Simulation summary

Calculations on GaZn2V in P4/mmm, No. 123 with BEEF-vdW yield an average volume per atom of 14 Å³/atom.
With GGA-PBEsol, we obtain for a Pt-on-Ni substitution (site 2 of 3) in Ni3RuTi4 in P4/mmm, No. 123 (substitution level 1/12) a D(E) averaged from about 0.4 eV below to about 0.4 eV above EF of 1.181 states/eV per atom.